DFT results

- AlN, Sc_Al–Li_Al, charge 0, spin 1, about Cs symmetry, nucleus: Al with 4 N at 1.87 to 1.88 Å, 1.88 Å from the atom with the most spin, mean of 2 alike: DD-PBE0 on HSE06 geometries ²⁷Al quadrupolar coupling constant 3.22 MHz, Voronoi spin population of the atom -0.004 electrons